Simulation summary

DFT-r2SCAN run on YTaB4 (P6/mmm), no spin finished: crystallographic density Dx = 8.39 g/cm3, cohesive energy per atom = 6.93 eV atom⁻¹, electronic DOS g(EF) = 0.148 per eV per atom